Calculated properties

crystal; system; functional; out-of-plane dipole change per cell at the transition state (relative to the surface before reaction, positive outwards) [e Å]; Hirshfeld charge at the saddle point on the O atom taking part in the reaction [e]; Hirshfeld charge at the saddle point on the H atom taking part in the reaction [e]; change in outward dipole moment per cell from the initial surface to the adsorbed products [e Å]
Si(110) surface with each topmost Si atom bonded to one H atom; etch step (*Si)(*SiH)2SiH + H2O(g) → (*Si)(*SiH)SiH(OH) + *SiH2 (H2O breaking the Si-Si chain bond), in-plane cell area of 1.25 nm²; r²SCAN+rVV10; 0.07; -0.16; 0.06; 0.07